| Compound | Space group | Case | Functional | Result |
|---|---|---|---|---|
| Li2ZnSi(110) slab | F-43m | 6.3 Å film | PBEsol | mean NN distance 2.514 Å; slab thickness d between the centres of the outermost atoms 6.507 Å; minimum distance between any two atoms 2.399 Å |
| RbKNaSb | F-43m | (110) surface, 14.4 Å film | HSE06 | mean NN distance 3.367 Å; slab thickness d between the centres of the outermost atoms 16.30 Å; minimum distance between any two atoms 3.144 Å |
| TiNi2Al5(100) slab | I4/mmm | 9.8 Å film | r2SCAN | mean NN distance 2.467 Å; slab thickness d between the centres of the outermost atoms 8.037 Å; minimum distance between any two atoms 2.319 Å |
| Rb2GeClBr3(100) slab | Immm | 5.2 Å film | HSE06 | mean NN distance 2.848 Å; slab thickness d between the centres of the outermost atoms 2.976 Å; minimum distance between any two atoms 2.380 Å |
| orthorhombic BeSiN2 | Pna21 | (100) surface, 7.5 Å film | HSE06 | mean NN distance 1.652 Å; slab thickness d between the centres of the outermost atoms 5.711 Å; minimum distance between any two atoms 1.560 Å |
| Ti2WRu | P4/mmm | (110) surface, 10.9 Å film | r2SCAN | mean NN distance 2.634 Å; slab thickness d between the centres of the outermost atoms 8.693 Å; minimum distance between any two atoms 2.589 Å |
| Cd4HgO5(100) slab | C2/m | 4.8 Å film | r2SCAN | mean NN distance 2.079 Å; slab thickness d between the centres of the outermost atoms 4.089 Å; minimum distance between any two atoms 2.008 Å |
| TaMo10(110) slab | C2/m | 8.3 Å film | r2SCAN | mean NN distance 2.568 Å; slab thickness d between the centres of the outermost atoms 7.386 Å; minimum distance between any two atoms 2.445 Å |
| SrPt2SnAs(100) slab | P2_1/m | 9.1 Å film | r2SCAN | mean NN distance 2.655 Å; slab thickness d between the centres of the outermost atoms 7.331 Å; minimum distance between any two atoms 2.445 Å |
| ScZrSi | P4/nmm | (100) surface, 8.0 Å film | r2SCAN | mean NN distance 2.740 Å; slab thickness d between the centres of the outermost atoms 6.302 Å; minimum distance between any two atoms 2.710 Å |
| Zr2Ga | P63/mmc | (10-10) surface, 16.7 Å film | r2SCAN | mean NN distance 2.822 Å; slab thickness d between the centres of the outermost atoms 15.44 Å; minimum distance between any two atoms 2.714 Å |
| Zr6GeSb2(10-10) slab | P-62m | 6.5 Å film | r2SCAN | mean NN distance 2.813 Å; slab thickness d between the centres of the outermost atoms 4.561 Å; minimum distance between any two atoms 2.736 Å |
| Li2BaSrSb2(11-20) slab | P-3m1 | 12.1 Å film | HSE06 | mean NN distance 2.966 Å; slab thickness d between the centres of the outermost atoms 10.03 Å; minimum distance between any two atoms 2.704 Å |
| Zr2InAl | I4/mmm | (100) surface, 4.3 Å film | r2SCAN | mean NN distance 2.930 Å; slab thickness d between the centres of the outermost atoms 2.487 Å; minimum distance between any two atoms 2.928 Å |
| PtNiGa(100) slab | C2/m | 12.0 Å film | r2SCAN | mean NN distance 2.509 Å; slab thickness d between the centres of the outermost atoms 10.46 Å; minimum distance between any two atoms 2.431 Å |
| Sr8MgIn2(001) slab | Immm | 16.1 Å film | r2SCAN | mean NN distance 3.520 Å; slab thickness d between the centres of the outermost atoms 14.09 Å; minimum distance between any two atoms 3.310 Å |
| Sc4Rh5In | P4/mmm | (110) surface, 9.1 Å film | r2SCAN | mean NN distance 2.687 Å; slab thickness d between the centres of the outermost atoms 7.367 Å; minimum distance between any two atoms 2.622 Å |
| CaAuAl2(001) slab | Cmcm | 10.5 Å film | r2SCAN | mean NN distance 2.671 Å; slab thickness d between the centres of the outermost atoms 9.695 Å; minimum distance between any two atoms 2.564 Å |
| MgRh4Se8(001) slab | F-43m | 5.2 Å film | r2SCAN | mean NN distance 2.418 Å; slab thickness d between the centres of the outermost atoms 3.215 Å; minimum distance between any two atoms 2.368 Å |
| CaPtAl4(110) slab | Cmcm | 4.0 Å film | r2SCAN | mean NN distance 2.581 Å; slab thickness d between the centres of the outermost atoms 2.995 Å; minimum distance between any two atoms 2.458 Å |
| Sc4Co2Cu(0001) slab | R-3m | 21.1 Å film | r2SCAN | mean NN distance 2.658 Å; slab thickness d between the centres of the outermost atoms 19.67 Å; minimum distance between any two atoms 2.629 Å |
| GaSe2 | P-1 | atomically thin sheet, 2 layers | HSE06+D3 | mean NN distance 2.378 Å; height difference Δz between the highest and lowest atoms 8.351 Å; average interlayer spacing 5.426 Å |
| La2Se3 | P21/m | (100) surface, 8.2 Å film | HSE06 | mean NN distance 2.949 Å; slab thickness d between the centres of the outermost atoms 6.524 Å; minimum distance between any two atoms 2.837 Å |
| TaV2 | P63/mmc | (10-10) surface, 4.4 Å film | r2SCAN | mean NN distance 2.538 Å; slab thickness d between the centres of the outermost atoms 2.863 Å; minimum distance between any two atoms 2.391 Å |